First-principles data

When the electron-attachment-induced fragmentation of vapor-phase InH₂ into InH⁻ and neutral H is calculated with CCSD(T)//ωB97X-D3(BJ) (remark: not checked against measurements), the thermochemical threshold at 0 K is 1.07 eV. We ran ωB97M-V//ωB97X-D3(BJ) on the dissociation of an isolated LaCl₃ molecule into LaCl₂ and Cl⁻ upon capture of a free electron (remark: not checked against measurements) and found that its thermochemical threshold at 0 K is 1.81 eV. When gas-phase CF₃⁺ formation via e⁻ + C₂F₅CN → CF₂CN + CF₃⁺ + 2e⁻ (parent molecule: pentafluoropropionitrile) is calculated with CCSD(T)//ωB97X-D3(BJ), the thermochemical threshold at 0 K is 12.85 eV. We ran r²SCAN-D4//ωB97X-D3(BJ) on the gas-phase dissociative electron attachment e⁻ + InEt → In + C2H5⁻ (remark: not checked against measurements) and found that its thermochemical threshold at 0 K is 2.16 eV. We ran CCSD(T)//ωB97X-D3(BJ) on gas-phase OH⁺ formation via e⁻ + Fe(OH)₂ → Fe(OH) + OH⁺ + 2e⁻ (remark: not checked against measurements; a ground state's spin is unsure) and found that its thermochemical threshold at 0 K is 17.57 eV. We ran B2GP-PLYP-D3(BJ)//ωB97X-D3(BJ) on the gas-phase ion-pair formation e⁻ + SiMe2F(NHSiMe3) → SiMe2(NHSiMe3)⁺ + F⁻ + e⁻ (remark: not checked against measurements) and found that its thermochemical threshold at 0 K is 8.91 eV. When the gas-phase DEA channel RuCl(CO) + e⁻ → RuCl⁻ + CO is calculated with B2GP-PLYP-D3(BJ)//ωB97X-D3(BJ) (remark: not checked against measurements; a ground state's spin is unsure), the thermochemical threshold at 0 K is 0.56 eV. We ran B2GP-PLYP-D3(BJ)//ωB97X-D3(BJ) on the gas-phase dissociative ionization e⁻ + SnHI → SnH⁺ + I + 2 e⁻ (remark: not checked against measurements) and found that its thermochemical threshold at 0 K is 10.02 eV. We ran r²SCAN-D4//ωB97X-D3(BJ) on the polar dissociation of an isolated AlHCl₂ molecule to AlHCl⁺ and Cl⁻ by electron impact (remark: not checked against measurements) and found that its thermochemical threshold at 0 K is 8.98 eV. When the gas-phase ion-pair formation e⁻ + PhCN → Ph⁺ + CN⁻ + e⁻ (parent molecule: benzonitrile) is calculated with B2GP-PLYP-D3(BJ)//ωB97X-D3(BJ) (remark: not checked against measurements), the thermochemical threshold at 0 K is 10.14 eV. When the gas-phase dissociative ionization e⁻ + InCl2(NMe3) → InCl(NMe3) + Cl⁺ + 2 e⁻ is calculated with PBE0-D3(BJ)//ωB97X-D3(BJ) (remark: not checked against measurements), the thermochemical threshold at 0 K is 15.40 eV. We ran B2GP-PLYP-D3(BJ)//ωB97X-D3(BJ) on the gas-phase dissociative electron attachment e⁻ + AlMeI → AlI⁻ + CH3 (remark: not checked against measurements) and found that its thermochemical threshold at 0 K is 1.07 eV. We ran CCSD(T)//ωB97X-D3(BJ) on the gas-phase dissociative ionization e⁻ + AlH2(NHMe) → AlH2 + NHMe⁺ (rearranged) + 2 e⁻ (remark: not checked against measurements) and found that its thermochemical threshold at 0 K is 10.33 eV. When the TaO₂⁺ + Br + 2e⁻ channel in electron ionization of gaseous TaO₂Br is calculated with r²SCAN-D4//ωB97X-D3(BJ) (remark: not checked against measurements), the thermochemical threshold at 0 K is 12.70 eV. When the gas-phase ion-pair formation e⁻ + n-Si4H10 → SiH3SiH2SiH2⁺ + SiH3⁻ + e⁻ (parent molecule: tetrasilane) is calculated with PBE0-D3(BJ)//ωB97X-D3(BJ) (remark: not checked against measurements), the thermochemical threshold at 0 K is 8.65 eV. When the gas-phase DEA reaction e⁻ + SeH → Se + H⁻ is calculated with ωB97M-V//ωB97X-D3(BJ) (remark: not checked against measurements), the thermochemical threshold at 0 K is 2.43 eV. When the gas-phase dissociative ionization e⁻ + SiMe2(OEt) → SiMe2 + OEt⁺ (rearranged) + 2 e⁻ is calculated with PBE0-D3(BJ)//ωB97X-D3(BJ) (remark: not checked against measurements), the thermochemical threshold at 0 K is 10.13 eV. We ran B2GP-PLYP-D3(BJ)//ωB97X-D3(BJ) on the gas-phase dissociative ionization e⁻ + GaMe2(NCO) → GaMe(NCO)⁺ + CH3 + 2 e⁻ (remark: not checked against measurements) and found that its thermochemical threshold at 0 K is 10.06 eV. We ran B2GP-PLYP-D3(BJ)//ωB97X-D3(BJ) on the gas-phase ion-pair formation e⁻ + SnMe2F → SnMe2⁺ + F⁻ + e⁻ (remark: not checked against measurements) and found that its thermochemical threshold at 0 K is 8.28 eV. When the gas-phase dissociative electron attachment e⁻ + Ge(O)H2 → Ge(O)H⁻ + H is calculated with B2GP-PLYP-D3(BJ)//ωB97X-D3(BJ) (remark: not checked against measurements), the thermochemical threshold at 0 K is 0.73 eV. When the TaO⁺ + I + 2e⁻ channel in electron ionization of gaseous TaOI is calculated with PBE0-D3(BJ)//ωB97X-D3(BJ) (remark: not checked against measurements; includes a large, rough spin-orbit shift; a ground state's spin is unsure), the thermochemical threshold at 0 K is 10.95 eV. We ran CCSD(T)//ωB97X-D3(BJ) on the gas-phase ion-pair formation e⁻ + Zr(NMe2)(OH)2 → Zr(OH)2⁺ + NMe2⁻ + e⁻ (remark: not checked against measurements) and found that its thermochemical threshold at 0 K is 9.81 eV. When the gas-phase dissociative ionization e⁻ + AcOtBu → OtBu⁺ (rearranged) + CH3CO + 2 e⁻ (parent molecule: tert-butyl acetate) is calculated with PBE0-D3(BJ)//ωB97X-D3(BJ), the thermochemical threshold at 0 K is 9.99 eV. When the gas-phase dissociative ionization e⁻ + SnH3(NMe2) → SnH2(NMe2)⁺ + H + 2 e⁻ is calculated with CCSD(T)//ωB97X-D3(BJ) (remark: not checked against measurements), the thermochemical threshold at 0 K is 9.59 eV. We ran CCSD(T)//ωB97X-D3(BJ) on the gas-phase ion-pair formation e⁻ + TaOI2 → TaOI⁺ + I⁻ + e⁻ (remark: not checked against measurements) and found that its thermochemical threshold at 0 K is 8.46 eV. When the gas-phase dissociative ionization e⁻ + Sn(allyl)Cl3 → Sn(allyl)Cl2 + Cl⁺ + 2 e⁻ is calculated with B2GP-PLYP-D3(BJ)//ωB97X-D3(BJ) (remark: not checked against measurements), the thermochemical threshold at 0 K is 16.42 eV. We ran r²SCAN-D4//ωB97X-D3(BJ) on the PtO⁺ + Cl + 2e⁻ channel in electron ionization of gaseous PtOCl (remark: not checked against measurements; a ground state's spin is unsure) and found that its thermochemical threshold at 0 K is 13.59 eV. We ran r²SCAN-D4//ωB97X-D3(BJ) on the gas-phase dissociative ionization e⁻ + AlH2 → AlH⁺ + H + 2 e⁻ (remark: not checked against measurements) and found that its thermochemical threshold at 0 K is 10.32 eV. We ran PBE0-D3(BJ)//ωB97X-D3(BJ) on the gas-phase dissociative electron attachment e⁻ + Sn(vinyl) → Sn⁻ + C2H3 (remark: not checked against measurements) and found that its thermochemical threshold at 0 K is 1.36 eV. We ran r²SCAN-D4//ωB97X-D3(BJ) on the gas-phase dissociative ionization e⁻ + SiPh → Si⁺ + Ph + 2 e⁻ (remark: not checked against measurements) and found that its thermochemical threshold at 0 K is 11.67 eV. We ran r²SCAN-D4//ωB97X-D3(BJ) on the gas-phase ion-pair formation e⁻ + GaH2(NHtBu) → GaH2⁻ + NHtBu⁺ (rearranged) + e⁻ (remark: not checked against measurements) and found that its thermochemical threshold at 0 K is 7.46 eV. When the gas-phase dissociative ionization e⁻ + ZnCl(acac) → Zn(acac)⁺ + Cl + 2 e⁻ (acac: acetylacetonato) is calculated with r²SCAN-D4//ωB97X-D3(BJ) (remark: not checked against measurements), the thermochemical threshold at 0 K is 11.48 eV.